Hf4P [Pm-3m, No. 221] by MS-PBEl => electronic density of states near the Fermi level (within about 0.2 eV) 1.012 states/eV per atom
BaGaSiF [P4/nmm, No. 129], on the lattice of BaAlSiF by r2SCAN (remark: doubtful: a control may not isolate what it is meant to, or may not be quite as described) => lowest zone-center optical phonon frequency (negative if imaginary) 51.76 cm^-1
Tl2SBr5Cl [I4mm, No. 107] by LDA => formation energy -0.69 eV/atom
SrHfP2O8 [P-3, No. 147] by r2SCAN => theoretical E_g (direct) 5.042 eV
HfW2O8 (hafnium tungstate) [P-3m1, No. 164], +0.8% biaxial strain in the (0001) plane by DD-r2SCANH => theoretical VBM–CBM gap 6.81 eV
Sr4GeTeI2 [P2/m, No. 10], +1.5% uniaxial strain along [100] by r2SCAN-L => atomic volume 38.7 Å3/atom
VZn3Cu2 [P4/mmm, No. 123] by PBEsol => room-temperature resistivity 10.9 μΩ cm
AgTeF6 [Fm-3m, No. 225] by vdW-DF-cx => polycrystalline Poisson's ratio ν (Hill average) 0.387
Hf3SnSe8 [P2, No. 3] by PBEsol => formation energy -0.93 eV/atom
In4NAs3 [P3m1], at 6 GPa by PBEsol => lowest zone-center optical phonon frequency (negative if imaginary) 19.07 cm^-1
RePt5 [Cmmm] by PET-OMat-S (machine-learned potential) (remark: without LO-TO splitting) => highest optical phonon frequency at Γ 177 cm^-1
PtN2O2 [R-3m, No. 166] by SevenNet-l3i5+D3(BJ) (machine-learned potential) => formation energy -0.20 eV/atom